compound & system & method & remark & result \\
\hline
La,Sc-codoped polar orthorhombic (Pca2_1) HfO₂ with La on 3.12% and Sc on 3.12% of the cation sites and compensating vacancies on 1.56% of the O sites & at zero stress, one Hf₃₀LaScO₆₃ SQS realization, spatially uniform switching, roles of polar and spacer layers exchanged & DFT-PBEsol & not checked against measurements & energy of the switched state referenced to the as-built state, dopants staying on the same sites 16.9 meV per formula unit; Ps = ΔP/2 along the c axis 49.1 μC/cm² \\
polar orthorhombic (Pca21) ZrO2 with Gd on 3.12% of the cation sites, Ga on 3.12% of the cation sites and compensating vacancies on 1.56% of the O sites & stress-free, one quasi-random Zr30GdGaO63 cell, uniform polarization reversal through the tetragonal structure & DFT (LDA) & not checked against measurements & energy of the switched state referenced to the as-built state, dopants staying on the same sites 17.7 meV per formula unit; Ps = ΔP/2 along the c axis 43.9 μC/cm² \\
scandium-doped wurtzite AlN (41.7% of cation sites) & cell relaxed to zero stress, single Al₂₈Sc₂₀N₄₈ SQS, all units switched together via the layered hexagonal phase & DFT-r2SCAN & not checked against measurements & energy of the switched state referenced to the as-built state, dopants staying on the same sites -2.5 meV per formula unit \\
polar o-ZrO₂ co-doped on the cation sublattice with In (6.25%) and Nb (6.25%) & at zero stress, one Zr₂₈In₂Nb₂O₆₄ SQS realization, spatially uniform switching, roles of polar and spacer layers exchanged & r2SCAN+rVV10 & not checked against measurements & energy of the switched state referenced to the as-built state, dopants staying on the same sites 1.4 meV per formula unit; Ps = ΔP/2 along the c axis 53.6 μC/cm² \\
polar orthorhombic (Pca21) Hf0.5Zr0.5O2 with Ge on 3.12% of the cation sites and uncompensated vacancies on 3.12% of the O sites & stress-free, one quasi-random Zr16Hf15GeO62 cell, uniform polarization reversal with the polar and spacer layers swapping roles & r2SCAN+rVV10 & not checked against measurements & energy of the switched state referenced to the as-built state, dopants staying on the same sites -0.5 meV per formula unit; Ps = ΔP/2 along the c axis 49.8 μC/cm² \\
scandium-doped ZrO₂ in the polar Pca2_1 phase, Sc on 6.25% of cation sites with compensating V_O on 1.56% of O sites & Zr₃₀Sc₂O₆₃ SQS (one configuration), (001) film strained biaxially by -2%, collective polarization reversal, anions crossing the cation planes, Pbcm-mediated & r2SCAN+rVV10 & not checked against measurements & energy of the switched state referenced to the as-built state, dopants staying on the same sites 1.4 meV per formula unit; Ps = ΔP/2 along the c axis 65.1 μC/cm² \\
wurtzite AlN with Cr on 41.7% of the cation sites & stress-free, one quasi-random Al28Cr20N48 cell, uniform polarization reversal through the layered hexagonal structure & DFT (LDA) & not checked against measurements; an electronic state is unsure; a structure has almost no gap, so the k-mesh may be too coarse; a structure wasn't relaxed in its final electronic state & energy of the switched state referenced to the as-built state, dopants staying on the same sites 9.8 meV per formula unit \\
calcium-doped Hf₀.₅Zr₀.₅O₂ in the polar Pca2_1 phase, Ca on 3.12% of cation sites with compensating V_O on 1.56% of O sites & biaxially strained (+2%) (001) film, single Zr₁₆Hf₁₅CaO₆₃ SQS, coherent polarization reversal through the tetragonal structure & DFT-r2SCAN & not checked against measurements; the tetragonal structure is no minimum here, so the path may pass by others & energy of the switched state referenced to the as-built state, dopants staying on the same sites 12.4 meV per formula unit; Ps = ΔP/2 along the c axis 39.4 μC/cm² \\
polar o-ZrO₂ co-doped on the cation sublattice with Sc (12.5%) and Nb (12.5%) & at zero stress, one Zr₂₄Sc₄Nb₄O₆₄ SQS realization, spatially uniform switching, roles of polar and spacer layers exchanged & r2SCAN+rVV10 & not checked against measurements & energy of the switched state referenced to the as-built state, dopants staying on the same sites 2.8 meV per formula unit; Ps = ΔP/2 along the c axis 54.2 μC/cm² \\
lanthanum-doped wurtzite AlN (33.3% of cation sites) & biaxially strained (-2%) (0001) film, single Al₃₂La₁₆N₄₈ SQS, coherent polarization reversal through the layered hexagonal phase & DFT (LDA) & not checked against measurements & energy of the switched state referenced to the as-built state, dopants staying on the same sites 12.5 meV per formula unit; Ps = ΔP/2 along the c axis 123.5 μC/cm² \\
cerium-doped HfO₂ in the polar Pca2_1 phase, Ce on 12.5% of cation sites & at zero stress, one Hf₂₈Ce₄O₆₄ SQS realization, spatially uniform switching, roles of polar and spacer layers exchanged & r2SCAN+rVV10 & not checked against measurements & energy of the switched state referenced to the as-built state, dopants staying on the same sites 6.3 meV per formula unit; Ps = ΔP/2 along the c axis 48.8 μC/cm² \\
titanium-doped Hf₀.₅Zr₀.₅O₂ in the polar Pca2_1 phase, Ti on 6.25% of cation sites & biaxially strained (+2%) (111) film, single Hf₁₅Zr₁₅Ti₂O₆₄ SQS, coherent polarization reversal by exchange of the polar and nonpolar spacer layers & DFT-PBEsol & not checked against measurements & energy of the switched state referenced to the as-built state, dopants staying on the same sites 0.0 meV per formula unit; Ps = ΔP/2 along the c axis 45.7 μC/cm² \\
cerium-doped HfO₂ in the polar Pca2_1 phase, Ce on 6.25% of cation sites & biaxially strained (+2%) (111) film, single Hf₃₀Ce₂O₆₄ SQS, coherent polarization reversal by exchange of the polar and nonpolar spacer layers & DFT-r2SCAN & not checked against measurements & energy of the switched state referenced to the as-built state, dopants staying on the same sites 0.0 meV per formula unit; Ps = ΔP/2 along the c axis 44.2 μC/cm² \\
polar orthorhombic HfO₂ (No. 29) with Y on 6.25% of cation sites, filling adjacent cation planes perpendicular to the b axis one after another, and compensating vacancies on 1.56% of O sites & polar–spacer layer exchange pathway, uniform ferroelectric switching in a Hf₃₀Y₂O₆₃ supercell at zero stress & r2SCAN+rVV10 & not checked against measurements & energy of the switched state referenced to the as-built state, dopants staying on the same sites 8.3 meV per formula unit; Ps = ΔP/2 along the c axis 49.9 μC/cm² \\
magnesium-doped HfO₂ in the polar Pca2_1 phase, Mg on 3.12% of cation sites with compensating V_O on 1.56% of O sites & at zero stress, one Hf₃₁MgO₆₃ SQS realization, spatially uniform switching, roles of polar and spacer layers exchanged & DFT (LDA) & not checked against measurements & energy of the switched state referenced to the as-built state, dopants staying on the same sites 20.4 meV per formula unit; Ps = ΔP/2 along the c axis 53.8 μC/cm² \\
silicon-doped HfO₂ in the polar Pca2_1 phase, Si on 6.25% of cation sites & biaxially strained (0%) (111) film, single Hf₃₀Si₂O₆₄ SQS, coherent polarization reversal by exchange of the polar and nonpolar spacer layers & DFT (LDA) & not checked against measurements & energy of the switched state referenced to the as-built state, dopants staying on the same sites 0.0 meV per formula unit; Ps = ΔP/2 along the c axis 45.5 μC/cm² \\